DFT results

Formula  Case  Theory  Remark  Result
amorphous indium gallium oxide with an atomic In:Ga ratio of 1:5  Ga atom (bonded to 4 O; 3.09 Å from the defect) at interstitial H (charge -1; as a hydroxyl; nearest metals Ga at 2.6 Å, Ga at 2.6 Å, Ga at 2.8 Å, Ga at 2.8 Å and In at 3.0 Å)  r2SCAN  such values missed their lab check; a learned potential made the glass; the structure isn't a minimum in HSE06; metals trap two of the electrons, and in HSE06 such forms are almost never as stable as charge +1; includes a lasting rearrangement of the glass  ⁷¹Ga C_Q 14.1 MHz; electric field gradient asymmetry parameter 0.63
amorphous indium gallium oxide with an atomic In:Ga ratio of 3:1  Ga atom (neighbours O at 1.82, 1.83, 1.83 and 1.94 Å; nearest metal In at 3.06 Å; 3.17 Å from the defect) at interstitial H (charge +1; as a hydroxyl; nearest metals Ga at 2.5 Å, In at 2.5 Å, Ga at 2.7 Å, In at 2.7 Å and Ga at 3.0 Å)  LAK on r²SCAN geometries  such values missed their lab check; a learned potential made the glass; includes a lasting rearrangement of the glass  ⁷¹Ga C_Q 26.5 MHz; electric field gradient asymmetry parameter 0.07
amorphous gallium zinc oxide with an atomic Ga:Zn ratio of 2:1  Ga atom (bonded to 4 O; 2.99 Å from the defect) at an O vacancy (charge +2; the missing O was bonded to 2 Ga and 1 Zn; nearest metals Zn at 1.9 Å, Ga at 1.9 Å, Ga at 3.0 Å, Zn at 3.3 Å and Ga at 3.5 Å)  LAK on r²SCAN geometries  such values missed their lab check; a learned potential made the glass  ⁷¹Ga C_Q 16.3 MHz
amorphous multicomponent oxide with In, Ga and Zn cations in a mole ratio of 3:1:1  Ga atom (bonded to 4 O; 2.73 Å from the defect) at interstitial H (charge +1; as a hydroxyl; nearest metals In at 2.6 Å, In at 2.6 Å, In at 2.6 Å, Ga at 2.7 Å and In at 2.8 Å)  LAK on r²SCAN geometries  such values missed their lab check; a learned potential made the glass; includes a lasting rearrangement of the glass  ⁷¹Ga C_Q 24.7 MHz
amorphous form of Ga2O3  Ga atom (bonded to 5 O; to 4 O without the defect; 3.87 Å from the defect) at an O vacancy holding one H (charge +1; as H on metal; the missing O was bonded to 3 Ga; nearest metals Ga at 1.6 Å, Ga at 2.8 Å, Ga at 3.0 Å, Ga at 3.1 Å and Ga at 3.3 Å)  LAK on r²SCAN geometries  such values missed their lab check; a learned potential made the glass  ⁷¹Ga C_Q 21.9 MHz
amorphous indium gallium oxide with an atomic In:Ga ratio of 1:2  Ga atom (bonded to 4 O at 1.82 to 1.93 Å), defect-free, quenched sample 6  LAK on r²SCAN geometries  such values missed their lab check; a learned potential made the glass  ⁷¹Ga C_Q 24.7 MHz
amorphous Ga-Zn oxide (Ga:Zn = 1:1)  Ga atom (bonded to 4 O; 3.72 Å from the defect) at interstitial H (charge -1; as H on metal; nearest metals Zn at 1.7 Å, Ga at 1.8 Å, Zn at 3.1 Å, Zn at 3.2 Å and Ga at 3.2 Å)  r2SCAN  such values missed their lab check; a learned potential made the glass; usually not the lowest form at this charge  ⁷¹Ga C_Q 27.1 MHz; electric field gradient asymmetry parameter 0.22
amorphous gallium zinc oxide with an atomic Ga:Zn ratio of 1:2  Ga atom (bonded to 4 O and 1 H; to 4 O without the defect; 1.72 Å from the defect) at interstitial H (charge -1; as H on metal; nearest metals Zn at 1.7 Å, Ga at 1.7 Å, Ga at 2.7 Å, Zn at 2.8 Å and Zn at 3.1 Å)  r2SCAN  such values missed their lab check; a learned potential made the glass; usually not the lowest form at this charge  ⁷¹Ga C_Q 9.3 MHz; electric field gradient asymmetry parameter 0.60
amorphous gallium zinc oxide with an atomic Ga:Zn ratio of 5:1  Ga atom (bonded to 5 O; 3.27 Å from the defect) (the lower in coupling of 2 such) at an O vacancy (charge 0; the missing O was bonded to 3 Ga; nearest metals Ga at 1.5 Å, Ga at 1.5 Å, Ga at 2.4 Å, Ga at 2.9 Å and Ga at 3.3 Å)  HSE06 on r²SCAN geometries  such values missed their lab check; a learned potential made the glass  ⁷¹Ga C_Q 14.1 MHz
amorphous multicomponent oxide with In, Ga and Zn cations in a mole ratio of 2:3:1  Ga atom (bonded to 4 O and 1 H; to 4 O without the defect; 1.94 Å from the defect) at an O vacancy with one H 2.6 Å away (charge -1; as H on metal; the missing O was bonded to 3 In; the metals nearest to the vacant site are In at 1.5 Å, In at 2.0 Å, In at 2.3 Å, Ga at 3.1 Å and Zn at 3.2 Å)  r2SCAN  such values missed their lab check; a learned potential made the glass; metals trap two of the electrons, and in HSE06 such forms are almost never as stable as charge +1  ⁷¹Ga C_Q -19.3 MHz; electric field gradient asymmetry parameter 0.50
amorphous multicomponent oxide with In, Ga and Zn cations in a mole ratio of 3:1:2  Ga atom (bonded to 4 O; 2.27 Å from the defect) at interstitial H (charge -1; as a hydroxyl; nearest metals Ga at 2.3 Å, Zn at 2.6 Å, In at 2.7 Å, Ga at 2.8 Å and In at 2.8 Å)  r2SCAN  such values missed their lab check; a learned potential made the glass; it may ionize in a larger cell; metals trap two of the electrons, and in HSE06 such forms are almost never as stable as charge +1; the sign means little, as η is near 1  ⁷¹Ga C_Q 13.1 MHz; electric field gradient asymmetry parameter 0.94
amorphous multicomponent oxide with In, Ga and Zn cations in a mole ratio of 2:1:3  Ga atom (bonded to 5 O; 2.91 Å from the defect) at an O vacancy (charge 0; the missing O was bonded to 2 In and 1 Zn; nearest metals Zn at 1.3 Å, In at 2.1 Å, In at 2.2 Å, Ga at 2.9 Å and Ga at 3.0 Å)  HSE06 on r²SCAN geometries  such values missed their lab check; a learned potential made the glass  ⁷¹Ga C_Q 9.9 MHz